1. La₆Ir₂Pt intermetallic in P3̄1m: r2SCAN meta-GGA dNN(La–Ir) 2.88 angstrom, dNN(La–Pt) 3.00 angstrom